DFT results

r²SCAN run on Ti2RhPt9 (space group P4/mmm) finished: volume = 15 Å3/atom
r²SCAN run on La2Ni4PdGe3 (space group P-4m2) finished: Im ε_inter at ħω = 3 eV = 9.3, Im ε_inter at ħω = 5 eV = 7.6
r²SCAN run on NiPdAg (space group P4/nmm) finished: Im ε_inter at ħω = 0.5 eV = 64, Im ε_inter at ħω = 0.75 eV = 49, Im ε_inter at ħω = 1 eV = 39, Im ε_inter at ħω = 1.25 eV = 31, Im ε_inter at ħω = 1.5 eV = 21, Im ε_inter at ħω = 2 eV = 15
r²SCAN run on lead metaniobate (space group R3) finished: in-plane (ab) hole effective mass = 14 m₀, hole effective mass along c = 0.88 m₀
r²SCAN run on Ba3PbSn2O9 (space group P-3m1) finished: energy offset between the first and second valence bands = 0.00 eV
r²SCAN run on Ce2CuGe6 (space group Amm2) finished: formation energy = -0.5 eV per atom
r²SCAN+U+rVV10 run on K2LiMnCl6 (space group P-3m1) finished: calculated energy gap for the semiconducting spin direction = 4.10 eV
r²SCAN+rVV10 run on HgN2I2 (space group C2/m) finished: principal EFG component Vzz at the N site = -11.5 ×10²¹ V/m², asymmetry parameter η of the N EFG tensor = 0.00, magnitude of e²qQ/h at the N site = 5.70 MHz, highest NQR transition frequency for N = 4.28 MHz, principal EFG component Vzz at the I site = -12.0 ×10²¹ V/m², asymmetry parameter η of the I EFG tensor = 0.78
r²SCAN run on Er3CuSnS7 (space group P63) finished: principal EFG component Vzz at the Cu site = 9.98 ×10²¹ V/m², asymmetry parameter η of the Cu EFG tensor = 0.00, magnitude of e²qQ/h at the Cu site = 53.1 MHz, highest NQR transition frequency for Cu = 26.5 MHz, principal EFG component Vzz at the Sn site = -3.56 ×10²¹ V/m², asymmetry parameter η of the Sn EFG tensor = 0.00
r²SCAN run on SrMgSF2 (space group P4mm) finished: S 3p orbital occupancy per atom = 5.5, DOS-weighted average of E − E_VBM over occupied S 3p states = -1.08 eV, F 2p orbital occupancy per atom = 5.8, DOS-weighted average of E − E_VBM over occupied F 2p states = -5.28 eV
r²SCAN run on CaLaPt2Si2 (space group P-3m1) finished: principal EFG component Vzz at the Ca site = -1.47 ×10²¹ V/m², asymmetry parameter η of the Ca EFG tensor = 0.00, magnitude of e²qQ/h at the Ca site = 1.45 MHz, highest NQR transition frequency for Ca = 0.311 MHz, principal EFG component Vzz at the La site = -9.90 ×10²¹ V/m², asymmetry parameter η of the La EFG tensor = 0.00
r²SCAN run on CrFeP2 (space group Pmc21) finished: average atomic basin volume of chromium from Bader analysis = 9.2 Å^3, average atomic basin volume of iron from Bader analysis = 9.6 Å^3, average atomic basin volume of phosphorus from Bader analysis = 14.6 Å^3